First-principles data

Nb₂Pt₃S₈Se₂ (P3̄m1), neutral vacant Se site (Va(Se)), 45-atom simulation cell by rMS-RPBEl (remark: doubtful: the cells may differ in a second way, such as a distortion that only some of them made, so their differences needn't come from the stated change) -> electronic density of states near the Fermi level (within about 0.4 eV) 0.326 states/eV per atom
Mg₈LaAg₄ (I4/mmm) by r²SCAN+rVV10 -> electronic density of states near the Fermi level (within about 0.4 eV) 0.493 states/eV per atom
ZrTi₄N₂ (R3̄m), W incorporated on the Ti sublattice (W(Ti)) (site 2 of 2), substitution level 1/16 by DFT-PBEsol -> electronic density of states near the Fermi level (within about 0.4 eV) 0.875 states/eV per atom
Sc₂Ti₂BiSb (I4mm), Si incorporated on the Sb sublattice (Si(Sb)), substitution level 1/5 by r²SCAN+SOC -> electronic density of states near the Fermi level (within about 0.4 eV) 1.063 states/eV per atom
Sr₆RhGa₂ (P31m), Pb incorporated on the Ga sublattice (Pb(Ga)), substitution level 1/6 by DFT-HSE06 -> electronic density of states near the Fermi level (within about 0.4 eV) 0.537 states/eV per atom
HfZrTaSe₆, neutral Ta on the Hf site (Ta(Hf)) in a sheet, 36-atom simulation cell by DFT-HSE06 -> electronic density of states near the Fermi level (within about 0.4 eV) 0.265 states/eV per atom
CaIrO3 (Cmcm), Sb substituting for Ir, 1 in 6 by DFT-HSE06 -> electronic density of states near the Fermi level (within about 0.4 eV) 0.211 states/eV per atom
Mo₅Ru₈Co (Cm), Pb incorporated on the Mo sublattice (Pb(Mo)) (next to 8 Mo and 4 Ru), substitution level 1/15 by optB88-vdW -> electronic density of states near the Fermi level (within about 0.4 eV) 0.990 states/eV per atom